{"compound": "Al,Ta co-doped antipolar orthorhombic Pbca ZrO₂ with 6.25% Al and 6.25% Ta on the cation sites", "system": "lattice-matched to the polar phase's (001) plane under +2% biaxial strain, own minimum-energy orientation, cation disorder from a single Zr₂₈Al₂Ta₂O₆₄ SQS", "method": "r²SCAN", "remark": "not checked against measurements", "energy relative to the monoclinic film [meV per formula unit]": 100.7}
{"compound": "antipolar Pbca-ZrO₂ with 6.25% of the host cations replaced by calcium and 3.12% of the oxygen sites left vacant to compensate", "system": "lattice-matched to the polar phase's (111) plane under +2% biaxial strain, own minimum-energy orientation, cation disorder from a single Zr₃₀Ca₂O₆₂ SQS", "method": "r2SCAN+rVV10", "remark": "not checked against measurements", "energy relative to the monoclinic film [meV per formula unit]": -27.8}